Simulation summary

Calculations on a Co atom (bonded to 6 C, and to Si of the surface) of intact adsorbed CoCp(CO)2 on adsorbate-free Si(100) with buckled Si-Si dimers in a p(2×2) arrangement (coverage 0.85 per nm²) with r²SCAN ΔSCF on r²SCAN+rVV10 geometries (remark: not checked against measurements; partly dissociated, with a bond stretched by over 18%; less sure for a transition metal in a compound) yield an initial-state part of the Co 2p3/2 shift (relative to Co bonded to 7 C in gaseous CoCp(CO)2) of 1.73 eV.